Computed values

r2SCAN gives Pr2NiSn6 [Cmmm] a mass per unit volume of 7.51 g/cm3, a formation energy with respect to competing phases of 9 meV atom⁻¹ and an electronic density of states at the Fermi level N(EF) of 0.39 per eV per atom. r²SCAN+rVV10 gives kesterite copper magnesium tin sulfide a mass per unit volume of 4.06 g/cm3, a formation energy with respect to competing phases of 30 meV atom⁻¹ and a crystal binding energy relative to isolated atoms of 3.96 eV atom⁻¹. r²SCAN+U predicts that MnPdSO6 [P-31c] has a mass per unit volume of 5.24 g/cm3 and a formation energy with respect to competing phases of 294 meV atom⁻¹. r²SCAN+rVV10 gives MgAlH5 [C2221] a mass per unit volume of 1.52 g/cm3, a formation energy with respect to competing phases of 8 meV atom⁻¹ and a crystal binding energy relative to isolated atoms of 2.62 eV atom⁻¹. r2SCAN predicts that ScNi2Ge [Fm-3m] has a mass per unit volume of 7.34 g/cm3, a formation energy with respect to competing phases of 120 meV atom⁻¹, a crystal binding energy relative to isolated atoms of 4.83 eV atom⁻¹ and an electronic density of states at the Fermi level N(EF) of 0.54 per eV per atom. r2SCAN predicts that Sm2Dy3Ge4 [P21/c] has a mass per unit volume of 8.12 g/cm3, a formation energy with respect to competing phases of -9 meV atom⁻¹ and an electronic density of states at the Fermi level N(EF) of 0.44 per eV per atom. r2SCAN gives Sr3CdO4 [Pm-3m] a mass per unit volume of 5.66 g/cm3 and a formation energy with respect to competing phases of 38 meV atom⁻¹. r2SCAN predicts that Mg2PN3 [Cmc2_1] has a mass per unit volume of 3.12 g/cm3, a formation energy with respect to competing phases of -244 meV atom⁻¹ and a crystal binding energy relative to isolated atoms of 4.65 eV atom⁻¹. r2SCAN predicts that MgHf5N6 [C2/m] has a mass per unit volume of 12.17 g/cm3, a formation energy with respect to competing phases of 22 meV atom⁻¹, a crystal binding energy relative to isolated atoms of 7.02 eV atom⁻¹ and an electronic density of states at the Fermi level N(EF) of 0.23 per eV per atom. r2SCAN gives thallium cadmium fluoride fluoroperovskite [Pm-3m] a mass per unit volume of 7.24 g/cm3, a formation energy with respect to competing phases of 8 meV atom⁻¹ and a crystal binding energy relative to isolated atoms of 3.41 eV atom⁻¹. In experiments on it, the density is 7.309 g/cm³ (perovskite (cubic), 298 K, X-ray). r2SCAN gives Y5Ir4Si10 [P4/mbm] a mass per unit volume of 7.32 g/cm3, a formation energy with respect to competing phases of 26 meV atom⁻¹, a crystal binding energy relative to isolated atoms of 5.99 eV atom⁻¹ and an electronic density of states at the Fermi level N(EF) of 0.36 per eV per atom. r2SCAN gives D03 Ti3Nb a mass per unit volume of 5.54 g/cm3, a formation energy with respect to competing phases of 60 meV atom⁻¹, a crystal binding energy relative to isolated atoms of 5.06 eV atom⁻¹ and an electronic density of states at the Fermi level N(EF) of 1.00 per eV per atom. r²SCAN+rVV10 gives Sr2SbH [P4/mmm] a mass per unit volume of 4.15 g/cm3, a formation energy with respect to competing phases of 102 meV atom⁻¹ and a crystal binding energy relative to isolated atoms of 3.25 eV atom⁻¹. r2SCAN gives La4Al3O10 [I4/mmm] a mass per unit volume of 6.68 g/cm3, a formation energy with respect to competing phases of 45 meV atom⁻¹, a crystal binding energy relative to isolated atoms of 6.75 eV atom⁻¹ and an electronic density of states at the Fermi level N(EF) of 0.14 per eV per atom. r2SCAN gives Pu2Ir2Zn [Immm] a mass per unit volume of 15.51 g/cm3, a formation energy with respect to competing phases of 3 meV atom⁻¹, a crystal binding energy relative to isolated atoms of 5.08 eV atom⁻¹ and an electronic density of states at the Fermi level N(EF) of 1.29 per eV per atom. r²SCAN+rVV10 predicts that Ta2NiAs [P2_1/m] has a mass per unit volume of 13.68 g/cm3, a formation energy with respect to competing phases of 26 meV atom⁻¹, a crystal binding energy relative to isolated atoms of 6.64 eV atom⁻¹ and an electronic density of states at the Fermi level N(EF) of 0.46 per eV per atom.